SrCu3O4 (strontium copper oxide) (Cmmm), (001) surface plane, outermost layer a half layer of Sr, subsurface Cu3O4, from the bulk band edges by HSE06 hybrid DFT => CBM depth below vacuum 0.13 eV
Ca2SiSe4 (Pnma), H in an interstitial position by r2SCAN+rVV10 with HSE06 band edges => ZPL position for electron capture by a center of charge 0 2.07 eV, structural relaxation energy after a defect of charge 0 captures an electron 0.61 eV, average phonon energy for electron capture in charge state 0 38 meV, classical activation energy for non-radiative electron capture by a centre of charge 0 0.87 eV, luminescence band maximum for radiative capture of an electron by the defect with charge 0 1.46 eV, free-to-bound emission linewidth at 300 K (electron capture in charge state 0) 0.45 eV
alpha-tin monoxide, C-for-O substitution by r2SCAN+rVV10 with HSE06 band edges (remark: further charges may be stable) => number of unpaired electrons in the -1 charge state 1, number of unpaired electrons in the -2 charge state 0.00
ordered W0.5Mo0.5S2 (Amm2), Re-for-Mo substitution, under the most favorable growth conditions for the defect by r2SCAN+rVV10 with HSE06 band edges => ΔH_f (E_F = E_VBM + E_g/2) 0.71 eV
Bi2Ga4O9 (bismuth gallium oxide) (Pbam), (100) surface plane, outermost layer Bi, subsurface GaO, from the bulk band edges by r2SCAN meta-GGA => CBM depth below vacuum 2.02 eV
Cu2CdSnSe2S2 (Fmm2) by r2SCAN with HSE06 band edges => p-type pinning energy E_pin(p) − E_VBM 0.12 eV, n-type doping limit below the CBM 0.15 eV
filled skutterudite UFe4P12, (110) surface plane, outermost layer 2 P, subsurface Fe2P2 by r2SCAN meta-GGA => vacuum work function 5.01 eV
21R-silicon carbide (R3m), (11-20) surface plane, outermost layer SiC, subsurface SiC, from the bulk band edges by r2SCAN meta-GGA => E_vac − E_VBM 6.13 eV; vs experiment: SiC (cubic, F-43m): ionisation energy = 7 eV (photoemission threshold)
AgGa0.367Al0.633O2 (R-3m), random alloy by HSE06 hybrid DFT => theoretical energy gap 2.54 eV
Ba2Mn3Sb2O2 (I4/mmm), neutral vacancy on the Mn sublattice, 2a position, fractional coordinates 0, 0, 0, manganese-rich environment by r2SCAN meta-GGA => formation energy E_f -0.18 eV
TlYI4 (thallium yttrium iodide) (C2/m) by r2SCAN+rVV10 => theoretical monolayer energy gap 2.21 eV, theoretical E_g,dir (monolayer) 2.21 eV, theoretical monolayer band gap with spin-orbit coupling 2.06 eV
Ag2ScGaSe4 (silver scandium gallium selenide) (I-4), (101) surface plane, outermost layer Ag, subsurface Se, from the bulk band edges by r2SCAN+rVV10 => E_vac − E_VBM 6.16 eV
B2 TaRu (Pm-3m), (111) surface plane, outermost layer Ru, subsurface Ta and, on the other side, outermost layer Ta, subsurface Ru by r2SCAN meta-GGA => average surface energy of the two slab faces 2.46 J m-2, mean surface stress (f_xx + f_yy)/2 (tension positive) 2.2 N/m
ordered Cd0.5Zn0.5Se (Cm), Sm-for-Cd substitution, on the 2a site, fractional coordinates 0.24, 0, 0.73 by HSE06 hybrid DFT (remark: 4f levels left out) => E(0/+) - E_VBM 1.83 eV, E_CBM - E(0/+) 0.02 eV
CaPtSi (calcium platinum silicide) (P213), (110) surface plane, outermost layer CaPtSi, subsurface PtSi by r2SCAN meta-GGA => vacuum work function 3.66 eV
ordered In0.25Al0.75As (P-43m), vanadium-for-In substitution by r2SCAN with HSE06 band edges => number of unpaired electrons in the +1 charge state 1, number of unpaired electrons in the 0 charge state 2, number of unpaired electrons in the -1 charge state 3